Calculations on MgHg4SeTe4 (Imm2) with DFT-PBEsol yield a volume of 32.9 Å^3/atom.
With MACE-MPA-0 (machine-learned potential), we obtain for HgMg3STe3 (Amm2) a volume of 32.6 Å^3/atom.
Calculations on SrGeO2 (Pmmn) with DFT-PBEsol yield a static ε_r of 7.7.
With DFT-r2SCAN, we obtain for PbCrF6 (R-3m) (remark: without LO-TO splitting) a highest-frequency Γ mode without LO–TO splitting of 623 cm-1.
Calculations on Mg4Al3GaAs4O4 (P1) with r2SCAN+D3(BJ) (remark: doubtful: it includes the strain energy of another functional's geometry) yield a mixing enthalpy with respect to Pca21 MgGaAsO and Pca21 MgAlAsO of 0.634 meV atom⁻¹.
With PET-OMat-S (machine-learned potential), we obtain for ScHf3N4 (Cmmm) an enthalpy of formation of -1.90 eV/atom.
With DFT-HSE06, we obtain for Rh2AlSi2 (P-3m1) an enthalpy of formation of -0.88 eV/atom.
With DFT-PBEsol, we obtain for CaS3 (Aea2) (-2.25% equibiaxial strain in (001)) a total energy per atom referenced to zero strain of 4.945 meV atom⁻¹ and a half-trace of the in-plane stress tensor (compression negative) of -1.643 GPa.
With DFT-HSE06, we obtain for Zn3CdSSe2Te (Cm) a theoretical energy band gap of 1.77 eV.
Calculations on ordered Ba2Sb0.25P0.75 (Amm2) with DFT (LDA) (remark: doubtful: it includes the strain energy of another functional's geometry) yield an enthalpy of formation of -0.83 eV/atom.
With HSE03+SOC, we obtain for PtIn2 (Fm-3m) (+2.25% uniaxial strain parallel to [110]) (remark: without LO-TO splitting) a highest-frequency Γ mode without LO–TO splitting of 140 cm-1.
With DFT-PBEsol, we obtain for LaNiGe (P-6m2) a theoretical energy band gap of 0.00 eV.